DFT results

| Formula | Symmetry | Method | Result |
|---|---|---|---|
| MgIn2SnP4 | I-42m, no. 121 | r2SCAN+rVV10 | shear modulus of elasticity 31 GPa; elastic modulus (E) 81 GPa |
| FeThN2(102) slab | P4/mmm, no. 123 | r2SCAN meta-GGA | work function Φ 2.7 eV |
| Mn3InGaAs4 | P3m1, no. 156 | r2SCAN+rVV10 | largest site-resolved magnetic moment 4.46 μ_B; μ0M 0.00 T; magnitude of the spin polarization at the Fermi level 0.00 %; min(E_non-FM) − EFM -214 meV per magnetic atom |
| MnGeBO5 | P21/m, no. 11 | r2SCAN+U | ΔEf -2.1 eV/atom |